Crystal	Space group	Method	Result
AuCsF$_{6}$	#148	DFT-r2SCAN	average electron effective mass 9.90 m0
C$_{14}$H$_{17}$NO$_{2}$S$_{3}$	#2	DFT-HSE06	calculated E$_{g}$ 3.77 eV
CdBa$_{2}$P$_{2}$	#36	r2SCAN+rVV10	average volume of barium atoms by Bader partitioning 28.7 Å³; average volume of cadmium atoms by Bader partitioning 22.4 Å³; average volume of phosphorus atoms by Bader partitioning 35.7 Å³
C$_{32}$H$_{32}$N$_{2}$O$_{2}$	#2	r2SCAN+rVV10 shifted to the HSE06 gap	lowest photon energy with direct absorption coefficient α$_{dir}$ ≥ 10 μm⁻¹ 2.03 eV; ideal solar cell efficiency for a 0.5 μm thick absorber with direct absorption only 21.5 %
SnCa$_{3}$Cl$_{8}$	#166	r2SCAN+rVV10	mean Bader effective charge Q$_{B}$ of Ca 1.60 e; mean Bader effective charge Q$_{B}$ of Sn 1.35 e; mean Bader effective charge Q$_{B}$ of Cl -0.77 e
Cs4CdNi3F12	R-3m	r2SCAN+U	electron DOS effective mass 7.2 m0; effective conduction band density of states (300 K) 4.8e+20 cm^-3; gap to the next-higher conduction band in the same spin channel 0.03 eV; hole density-of-states effective mass 20 m0; effective density of states at the valence band edge at 300 K 2.2e+21 cm^-3; splitting between the top valence band and the next same-spin band 0.00 eV
ZrCrSi	P4/nmm	DFT-r2SCAN	unscreened free-electron (Drude) plasma energy 3.32 eV; lowest principal unscreened plasma frequency 1.94 eV; lowest plasmon frequency 17.54 eV; solar absorptance α$_{s}$ (opaque) 47 %; light transmittance τ$_{v}$ of a 10 nm layer 24 %; spectral width of the hyperbolic regime 0.00 eV
Rb$_{3}$PO$_{4}$·7H$_{2}$O	#4	DFT-r2SCAN	number of 4p electrons per rubidium atom in filled states 6.0; centroid of the occupied Rb 4p PDOS (E$_{VBM}$ = 0) -8.90 eV; number of 1s electrons per hydrogen atom in filled states 0.4; centroid of the occupied H 1s PDOS (E$_{VBM}$ = 0) -6.90 eV; number of 3p electrons per phosphorus atom in filled states 1.1; centroid of the occupied P 3p PDOS (E$_{VBM}$ = 0) -4.14 eV